monoclinic Ga2O3 | r2SCAN | distance to the next valence band: 0.18 eV